First-principles data

Calculations on the intermediate in the aqueous cleavage of the In-O bond of InCl2(H2O)-OIn(OH)2(H2O) (a cluster model of In2O3) by HF (3 further explicit waters, etchant at 1 mol/L, a path on which the metal first binds the new group; at this point: with the bond whole and a new group other than water on the metal) with B3LYP-D4/C-PCM yield an In-O bond distance (bond to the leaving group) of 2.161 angstrom, a new In–F bond length of 2.124 angstrom and a ∠(new bond, bond to LG) of 93 degrees.

With B3LYP-D4/C-PCM, we obtain for the second transition state in the aqueous cleavage of the In-O bond of In(OH)2(H2O)-OIn(OH)2(H2O) (a cluster model of In2O3) by NH2OH (by its O) (3 further explicit waters, etchant at 1 mol/L, a path on which the metal first binds the new group; at this point: In-O forms and In-N breaks) an In-O bond distance (bond to the leaving group) of 2.161 angstrom, an imaginary frequency (absolute value) of 134 cm⁻¹, a r(In–O, forming) of 2.344 angstrom and a bond angle between the attacking and departing groups of 87 degrees.